Calculated properties

| Crystal | Space group | Case | Theory | Remark | Conduction-band effective mass [m_e] | measured |
|---|---|---|---|---|---|---|
| ordered W₀.₇₅Mo₀.₂₅Se₂ | Pmm2 | -0.8% uniaxial strain along [100] | rev-vdW-DF2 | doubtful | 0.74 | - |
| moganite (SiO₂) | C2/c | +2% uniaxial strain along [001] | DFT-PBEsol | - | 0.51 | SiO2 (amorphous): electron mass = 0.5 m_e (film, tunnelling effective mass, thermally grown thin oxide, Fowler-Nordheim tunnelling) |
| In₂AlGaSe₆ | P1 | - | DFT-PBEsol | - | 0.14 | - |
| In₂SiGeO₇ | Cm | - | AM05 | - | 0.30 | - |
| In2SeS | P-6m2 | -1.5% uniaxial strain along [11-20] | PBE+D3(BJ) | doubtful: the differences between the cells may be largely numerical noise or rounding | 0.11 | - |
| Rb₅CuSe₃ | P6̄2m | - | r2SCAN+D3(BJ) | - | 0.29 | - |
| ordered SnSe₁.₂₅S₀.₇₅ | Cm | +1.5% uniaxial strain along [001] | DFT (LDA) | doubtful | 0.40 | - |
| CdZnNb₂S₇ | C2 | +1.5% biaxial strain in the (001) plane | DFT-PBEsol | doubtful | 1.18 | - |
| Na₂TiMoO₆ | R3 | -1.5% biaxial strain in the (0001) plane | DFT (LDA) | - | 0.83 | - |
| Hf₂SnSiO₈ | Cmm2 | +1.5% biaxial strain in the (010) plane | DFT-PBE | - | 0.42 | - |
| ordered Sc₀.₅In₀.₅N | P4/mmm | -0.5% uniaxial strain along [110] | DFT (LDA) | doubtful | 0.23 | - |
| Ruddlesden–Popper Sr₃Ti₂O₇ | I4/mmm | -2.4% uniaxial strain along [110], other dimensions held | DFT-PBE | - | 0.60 | - |
| Cs₃KRb₂Cl₃Br₃ | Cmm2 | +1.2% biaxial strain in the (010) plane | DFT-r2SCAN | - | 0.35 | - |
| SnGeS4 | P-3m1 | - | rVV10 | - | 0.40 | - |
| SnSi5C6 | Cm | - | DFT-PBE | - | 0.30 | - |
| Ba2SrTeO6 | R-3 | - | WC | - | 0.48 | - |
| Li₂In₂SiGe₃O₁₂ | P1 | - | DFT-PBE | - | 0.37 | - |
| orthorhombic GeS | Pnma | - | GLLB-SC | - | 0.28 | - |
| Ba₂ZrSnO₆ | P4/mmm | - | DFT-PBE | - | 0.30 | - |
| Zr₃N₂O₃ | Cmc2₁ | -2.25% biaxial strain in the (001) plane, other dimensions held | DFT-PBE | - | 1.09 | - |
| Rb₃Au₃Sb₂ | R3̄m | -2.25% uniaxial strain along [0001], other dimensions held | DFT-PBE | doubtful | 0.37 | - |
| Na2Ti3Cl8 | R3m | - | DFT-PBEsol | doubtful | 3.62 | - |
| Ge₈SSe₃Te₄ | C2/m | - | optB88-vdW | doubtful | 0.13 | - |
| Pb2ZrTiO6 | I4/m | +3% biaxial strain in the (001) plane, other dimensions held | DFT (LDA) | doubtful: the result may have an error that comes from the set-up or the analysis | 0.79 | - |